DFT results

1. BaCu6O4 (space group P21/c, #14), temperature: 300: r2SCAN+U κL along c at room temperature (r2SCAN+U, phonon BTE) 0.70 W/mK
2. Ga2GeO5 (space group P2/m): r2SCAN net magnetization 0.00 μB/atom
3. Ta2V3Al (space group P63/mmc, #194): phonons alone in r2SCAN, at 300 K electronic mean free path ℓ at room temperature calculated with r²SCAN 1.1 nm
4. CaPbSe2 (space group P4/mmm, #123): r2SCAN+rVV10 E_f -1.49 eV per atom
5. PbIn2O4 (space group Pnma, #62), carriers: holes: HSE06 with spin-orbit coupling where it matters, averaged at 300 K, over all directions avg. mh* at the HSE06 level 1.32 mₑ
6. KNbTe2 (space group P63/mmc, #194): r2SCAN average volume per atom 28.4 Å^3/atom
7. Cs3VTe3Se (space group Pnma, #62): r2SCAN+rVV10 theoretical density 4.52 g/cm^3, energy relative to the most stable decomposition products 19 meV/atom, cohesion energy 3.26 eV per atom
8. CaHfNi2BiSb (space group P-4m2), temperature: 300: Boltzmann equation in r2SCAN κl,avg at room temperature (r²SCAN) 6.3 W/mK, minimum over directions of the lattice thermal conductivity κl at room temperature from r2SCAN Boltzmann transport 6.08 W/mK, r2SCAN Boltzmann-transport lattice thermal conductivity anisotropy (highest/lowest direction) at room temperature 1.06, average phonon broadening relative to mode frequency at room temperature from the BTE with the r2SCAN functional 0.84 %, r2SCAN BTE coherent share of κ_lat at room temperature 1.02 %